Relaxed structures from a DFT study of these cases:
- bulk polar (Pca21) HfO2; stress-free
- bulk hcp Co; stress-free
- a shorted capacitor of polar (Pca21) HfO2 (111) between Co(0001) electrodes; 6 cation planes thick, hcp Co strained to fit the film, abrupt single-domain model

They can include metastable forms, forms that only their symmetry keeps from distorting, and reference structures, such as a clean host or a free molecule. Many lattices were held, and may come from another functional. Learned potentials proposed many of the starting structures, and made any amorphous part.

A periodic stack of film and electrode (54 Co, 24 Hf and 48 O atoms, net moment 93 μB), relaxed in r2SCAN+rVV10 with its third lattice vector free:
126
Lattice="-3.4706 6.1986 0 -7.2375 0 0 1.5412 0.7092 30.2787" pbc="T T T"
Hf -10.691 6.195 0.004
Hf -3.763 0.016 0.114
Hf -5.057 3.205 0.173
Hf -8.823 3.24 0.312
O -3.336 1.987 0.682
O -8.853 5.325 1.03
O -6.871 3.033 1.138
O -0.522 0.413 1.889
O -4.483 3.724 2.124
O -6.716 6.205 2.252
O -1.773 3.226 2.447
O -5.378 1.176 2.913
Hf -3.439 2.03 2.929
Hf -7.173 2.12 3.034
Hf -8.542 5.271 3.13
Hf -5.048 5.343 3.242
O -6.824 4.107 3.661
O -1.655 1.226 3.97
O -3.109 5.088 4.042
O -4.005 2.545 4.802
O -7.95 5.838 5.077
O -6.724 2.115 5.199
O -5.232 5.329 5.368
O -1.611 3.289 5.838
Hf -6.908 4.139 5.871
Hf -3.412 4.216 5.975
Hf -1.306 1.182 6.063
Hf -5.051 1.255 6.169
O -3.06 6.209 6.587
O -5.128 3.338 6.904
O -3.11 1.01 6.977
O -7.481 4.654 7.748
O -0.706 1.756 8.012
O -2.956 4.219 8.129
O -5.235 1.236 8.301
O -5.086 5.406 8.746
Hf -3.146 6.246 8.806
Hf -6.889 6.322 8.913
Hf -4.78 3.294 8.987
Hf -8.522 3.368 9.107
O -3.062 2.117 9.52
O -6.576 3.126 9.923
O -8.606 5.446 9.854
O -0.266 0.58 10.676
O -4.16 3.898 10.894
O -6.42 6.309 11.068
O -1.456 3.353 11.243
O -5.088 1.297 11.668
Hf -3.152 2.168 11.715
Hf -6.886 2.227 11.838
Hf -8.229 5.402 11.942
Hf -4.736 5.464 12.049
O -6.502 4.217 12.494
O -1.387 1.377 12.793
O -2.796 5.267 12.839
O -3.882 2.833 13.454
O -7.571 6.025 13.886
O -6.445 2.199 14.012
O -4.922 5.503 14.203
O -1.233 3.533 14.598
Hf -3.122 4.246 14.743
Hf -6.584 4.291 14.665
Hf -0.951 1.296 14.845
Hf -4.789 1.365 14.993
O -2.714 6.228 15.361
O -2.818 1.747 15.45
O -4.885 3.471 15.722
Co -2.464 5.67 17.306
Co -2.571 1.485 17.363
Co -6.128 3.516 17.398
Co -3.751 3.557 17.534
Co -1.299 3.583 17.452
Co -7.275 5.608 17.469
Co -0.145 1.522 17.587
Co -4.895 5.664 17.588
Co -4.98 1.443 17.696
Co -3.739 2.178 19.527
Co -1.378 2.168 19.471
Co -7.341 4.222 19.464
Co -4.937 4.226 19.492
Co -2.512 4.25 19.451
Co -8.516 6.277 19.55
Co -6.098 6.316 19.501
Co -3.654 6.292 19.509
Co -6.183 2.188 19.588
Co -6.255 0.783 21.592
Co -3.842 0.786 21.583
Co -1.421 0.791 21.559
Co -7.418 2.849 21.57
Co -4.991 2.857 21.59
Co -2.578 2.856 21.573
Co -8.565 4.908 21.565
Co -6.148 4.921 21.569
Co -3.742 4.916 21.563
Co -6.185 2.179 23.581
Co -3.776 2.181 23.575
Co -1.375 2.178 23.602
Co -7.345 4.244 23.551
Co -4.929 4.238 23.604
Co -2.532 4.238 23.569
Co -8.505 6.309 23.582
Co -6.093 6.313 23.567
Co -3.688 6.299 23.568
Co -3.835 0.812 25.637
Co -1.419 0.775 25.639
Co 0.953 0.792 25.626
Co -0.163 2.847 25.625
Co -6.144 4.92 25.59
Co -1.343 4.891 25.589
Co -4.997 2.833 25.727
Co -2.617 2.853 25.713
Co -3.732 4.917 25.715
Co -7.328 4.279 27.481
Co -8.552 6.312 27.459
Co -1.391 2.177 27.575
Co -6.123 6.337 27.574
Co -6.253 2.153 27.682
Co -4.932 4.228 27.658
Co -2.478 4.267 27.726
Co -3.722 6.294 27.7
Co -3.795 2.167 27.901
O -6.206 5.1 29.163
O 0.513 2.304 29.586
O -1.718 4.898 29.676
O -3.974 1.923 29.899
O -3.884 6.011 30.179
